Simulation summary

Within HISS, an O vacancy decorated with 2 F atoms in the interfacial region of amorphous Al₂O₃ on monolayer MoS₂ (a-Al₂O₃ side of interface 1, d = 1.5 Å) (remark: one site in one model; shallow levels aren't counted) is found to have a thermodynamically stable charge state over the entire 1L-MoS₂ band gap of 0.00 e.

Within r²SCAN, an O atom (bonded to 2 In and 1 Ga; 3.81 Å from the defect) at interstitial H (charge -1; as a hydroxyl; nearest metals Ga at 2.4 Å, In at 2.5 Å, In at 2.6 Å, In at 2.6 Å and In at 2.9 Å) in amorphous In-Ga-O with In:Ga = 2:1 (remark: not checked against measurements; a learned potential made the glass; it may ionize in a larger cell; metals trap two of the electrons, and in HSE06 such forms are almost never as stable as charge +1; without the cell's charged background, about 0.2 eV higher per unit of positive charge; with the core hole its sign may differ) is found to have an O 1s binding energy shift in the initial-state approximation, relative to the O mean in the pristine film of -0.17 eV and a defect-induced initial-state shift in the O 1s binding energy of the same atom of 0.21 eV.

An O atom (neighbours Zn at 1.92 Å (which has 4 O), In at 2.04 Å (5 O), In at 2.06 Å (6 O)) in amorphous In-Ga-Zn-O (In:Ga:Zn = 2:1:3) (melt-quench model no. 1, without defects, 1 eV smearing, energy calibration from the experimental ZnO peak position) was studied in LAK with a full core hole on r2SCAN geometries (remark: such values missed their lab check; a learned potential made the glass), where its O K-edge absorption threshold (taken at a cross-section of 0.25 Mb) equals 531.28 eV, its O K-edge XAS centroid (528–548 eV) equals 538.48 eV, its position of the 1st of 3 absorption peaks at the O K edge equals 534.5 eV, its photon energy of O K-edge absorption peak 2 of 3 equals 536.6 eV and its O K-edge XANES peak position (peak 3 of 3) equals 538.8 eV.

Within r²SCAN, Ga diffusing by the vacancy mechanism in MoN [Pnma] (substituting for Mo, with an Mo vacancy partner, cell setting b < c < a) (remark: a structure wasn't relaxed in its final electronic state) is found to have a QB(Ga, TS) from Bader charge analysis of 1.60 e, a local magnetic moment on Ga in the transition state of 0.01 μ_B, a saddle-point relaxation volume of -1.2 Å³ and a shortest Ga–N separation in the transition-state geometry of 2.06 angstrom.